Calculations on Sc2Co2Si (Immm) with DFT (PBEsol) yield a density of states within about 0.2 eV of the Fermi level of 0.892 states/eV per atom, a shear modulus (Hill average) of 44.33 GPa, a Young's modulus (Hill average) of 120.3 GPa, a Poisson's ratio (Hill average) of 0.358, a longitudinal speed of sound in a polycrystal of 6.125 km/s and a transverse speed of sound in a polycrystal of 2.884 km/s. Calculations on B2 CaPd(1 1 0) (12.3-Å-thick slab) with r²SCAN+D3(BJ)-ATM (remark: doubtful) yield a density of states within about 0.2 eV of the Fermi level of 0.334 states/eV per atom. Calculations on a (100)-oriented film of InMgPt (≈14 Å thick, In → Ga substitution at the outermost In sites) with r2SCAN meta-GGA yield a density of states within about 0.2 eV of the Fermi level of 0.225 states/eV per atom. With r2SCAN meta-GGA, we obtain for PdZn3(1 0 0) (I4/mmm) (9.4-Å-thick slab) (remark: doubtful) a density of states within about 0.2 eV of the Fermi level of 0.242 states/eV per atom. With HSE06 hybrid DFT, we obtain for Ge2LaNi4(1 0 1) (I4/mcm) (10.5-Å-thick slab) a density of states within about 0.2 eV of the Fermi level of 0.443 states/eV per atom. With HISS, we obtain for Cu2GaPt5(1 0 0) (Pbam) (13.4-Å-thick slab) a density of states within about 0.2 eV of the Fermi level of 0.387 states/eV per atom. Calculations on AlGa2LaMg(1 0 0) (I-4m2) (6.5-Å-thick slab) with r2SCAN meta-GGA yield a density of states within about 0.2 eV of the Fermi level of 0.700 states/eV per atom. With HSE06 hybrid DFT, we obtain for the (100) surface of LaPtGa3 (I4mm) (8.7 Å film) a density of states within about 0.2 eV of the Fermi level of 0.485 states/eV per atom. With DFT (PBEsol), we obtain for AlIn8(1 0 0) (I4/mmm) (15.2-Å-thick slab) (remark: doubtful) a density of states within about 0.2 eV of the Fermi level of 0.501 states/eV per atom. With HISS, we obtain for FeTa (Pm-3m) a density of states within about 0.2 eV of the Fermi level of 0.331 states/eV per atom, a spin polarisation near the Fermi level of 66.53 % and a largest spin moment on one atom of 2.132 μB. Calculations on Mo2Rh2Pt5 (C2/m) with HSE06 hybrid DFT yield a density of states within about 0.2 eV of the Fermi level of 0.617 states/eV per atom. Calculations on the (010) surface of NiCu2Al2 (Cm) (7.1 Å film) with r2SCAN meta-GGA (remark: doubtful) yield a density of states within about 0.2 eV of the Fermi level of 0.324 states/eV per atom. With DFT (PBEsol), we obtain for CoNi2(0001) (P-3m1) (12.0-Å-thick slab) a density of states within about 0.2 eV of the Fermi level of 1.274 states/eV per atom, a spin polarisation near the Fermi level of -74.26 % and a largest spin moment on one atom of 1.753 μB. Calculations on Ag2Pt7(0001) (P-31m) (6.9-Å-thick slab) with r²SCAN+SOC (remark: doubtful) yield a density of states within about 0.2 eV of the Fermi level of 1.221 states/eV per atom. With BEEF-vdW, we obtain for N4Sc4Zr(1 0 1) (I4/m) (11.4-Å-thick slab) a density of states within about 0.2 eV of the Fermi level of 0.431 states/eV per atom. Calculations on Ba3CrN3(0001) (P63/m) (13.5-Å-thick slab) with WC yield a density of states within about 0.2 eV of the Fermi level of 0.225 states/eV per atom.